Computed values

Au$_4$Al (001) surface [P2$_1$3, cubic], 13.8 Å thick film by N12 (remark: doubtful: it includes the strain energy of another functional's geometry) -> E$_{surf}$ 1.2 J/m2
Au$_2$SiTe$_4$ (101) surface [I$\bar{4}$2m, tetragonal], 15.6 Å thick film by vdW-DF3-opt2 (remark: doubtful: it includes the strain energy of another functional's geometry) -> E$_{surf}$ 0.3 J/m2
TaSiC$_2$ (010) surface [Cm, monoclinic], 8.1 Å thick film by r2SCAN -> E$_{surf}$ 2.0 J/m2
Al$_2$SiSe (110) surface [I$\bar{4}$2d, tetragonal], 4.0 Å thick film by HSE06 (remark: doubtful: it includes the strain energy of another functional's geometry) -> E$_{surf}$ 0.6 J/m2